Crystal, Symmetry, Case, Method, Remark, Result, measured
Co6Ag2FeNi, Amm2, -, GAM, doubtful: it includes the strain energy of another functional's geometry, heat of formation 0.2 eV atom⁻¹, -
monosilane, I4̄3m, at 1 GPa, DFT-LDA, -, atomic volume 10 A^3/atom, -
Cu3ScAl2Se6, C2, -, r2SCAN+D3(BJ), -, heat of formation -0.8 eV atom⁻¹, -
CdHg₃MgSe₅, C222, -, TM, doubtful: it includes the strain energy of another functional's geometry, energy relative to the Imm2 ordering 0.762 meV/atom, -
Na₂BeGeAs₂, P3m1, -, GGA-PBEsol, -, heat of formation -0.3 eV atom⁻¹, -
Sr4Sn3Si, Pmm2, -1.5% uniaxial strain along [001], r²SCAN, -, calculated E_gap 0.0 eV, -
SiSn, I4̄, "+1.6% biaxial strain in the (001) plane, other dimensions held", DFT-LDA, doubtful, conduction-band effective mass 0.12 m₀, -
YInF₆, R3̄, -, PET-MAD-S 1.6 (machine-learned potential), -, heat of formation -3.6 eV atom⁻¹, -
As₃N₅, C2/c, -, vdW-DF2, -, atomic volume 17 A^3/atom, -
BaLaTi₂S₅, P4/mmm, -, GGA-PBEsol, -, elastic stiffness coefficient c33 115.8 GPa; elastic stiffness coefficient c44 26.96 GPa; isotropic Poisson ratio (VRH) 0.280; aggregate compressional wave velocity VP 5.395 km/s; S-wave velocity of the polycrystalline material 2.983 km/s; Debye temperature from elastic wave velocities 357.9 K, -
V₂MoFe, Fm3̄m, -, r2SCAN+SOC, -, calculated E_gap 0.0 eV, -
MoMnAs, P-43m, -0.75% uniaxial strain along [110], SG4, -, atomic volume 15 A^3/atom, -
Mn₃Ni₂IrSi₆, C2/m, -, SevenNet-0 (machine-learned potential), -, atomic volume 12 A^3/atom, -
Fe14AlSn, Cmmm, -, GGA-PBEsol, -, density of electronic states g(E) within roughly 0.4 eV on either side of the Fermi level 0.948 states/eV per atom; DOS spin polarization near EF -1.84 %; largest atomic spin magnetic moment 2.378 μ_B, -
B₂SbAs, Cm, +3% uniaxial strain along [100], HSE, -, a-axis lattice constant 13.54 Å; lattice constant b 3.514 Å; cell length c 8.400 Å; crystal density 5.665 g cm⁻³; mean nearest-neighbour (NN) spacing 2.128 Å; min. As–1NN distance 2.036 Å, -
WMo₃Se₈, P6̄m2, -1% biaxial strain in the (0001) plane, M06-SX, -, calculated E_gap 1.6 eV, -
MoAu₅, P6̄2m, -1% biaxial strain in the (0001) plane, HSE, -, density of electronic states g(E) within roughly 0.2 eV on either side of the Fermi level 0.309 states/eV per atom; DOS spin polarization near EF 6.06 %; largest atomic spin magnetic moment 1.203 μ_B; elastic strain energy 3.378 meV/atom; average in-plane stress (tensile positive) -3.397 GPa, -
PbLaFeSnO₆, Pc, -, r²SCAN, not the ground state; doubtful, harmonic mean of the directional hole effective masses 1.451 m₀, -
WRu₆Ti₅, Cmmm, on the lattice of WRu6Al5, HSEsol, -, density of electronic states g(E) within roughly 0.4 eV on either side of the Fermi level 0.312 states/eV per atom, -
beta1-trinickel silicide, -, +3.6% shear strain between [110] and [001], SCAN, -, calculated E_gap 0.0 eV, "unstrained Ni3Si (Pm-3m): band gap 0 eV (metallic, no gap)"
CdI2, R-3m, -, HISS, -, calculated E_gap 3.5 eV, CdI2 (phase not stated): band gap 3.5 eV
W3Nb3Pt2, Pmm2, -, AM05, -, calculated E_gap 0.0 eV, -
cubic niobium monocarbide, -, -, SCAN, -, density of electronic states g(E) within roughly 0.2 eV on either side of the Fermi level 0.349 states/eV per atom; average Fermi velocity 8.511 10⁵ m/s, -
Sn₂ZrSeTe₅, P3m1, -, r2SCAN+D3(BJ), -, heat of formation -0.5 eV atom⁻¹, -
Na₂Mg₂AsP, P4̄m2, -, r²SCAN, -, conduction-band effective mass 0.16 m₀, -
simple cubic barium bismuthate, -, -, HSE, -, density of electronic states g(E) within roughly 0.2 eV on either side of the Fermi level 0.133 states/eV per atom; G_Hill 65.32 GPa; E_VRH 166.6 GPa; elastic stiffness coefficient c11 237.7 GPa; elastic stiffness coefficient c12 66.64 GPa; elastic stiffness coefficient c44 54.48 GPa, -
SnTeS₄, P1̄, -, rev-vdW-DF2, -, atomic volume 24 A^3/atom, -
Nb₄Ta₃Mo₂, P3̄m1, at 4 GPa, r²SCAN, -, change in cell volume -1.885 %, -
MgZn₇S₈, I4̄2m, -, PET-OMat-S+D3(BJ) (machine-learned potential), -, elastic stiffness coefficient c44 42.89 GPa; isotropic Poisson ratio (VRH) 0.317; aggregate compressional wave velocity VP 5.436 km/s; S-wave velocity of the polycrystalline material 2.815 km/s; Debye temperature from elastic wave velocities 346.8 K, -
Mg3NbAu4, P4/mmm, "+2% biaxial strain in the (001) plane, other dimensions held", HISS+SOC, -, density of electronic states g(E) within roughly 0.2 eV on either side of the Fermi level 0.353 states/eV per atom, -
Ti₇C₂N₅, C2/m, at 8 GPa, GGA-PBEsol, -, atomic volume 9 A^3/atom, -
BaSbO₃, C2/m, +2.25% uniaxial strain along [001], HSE, -, maximum distance from Sb to its first-shell neighbors 2.266 Å; mean transverse strain ε_trans -0.682 %, -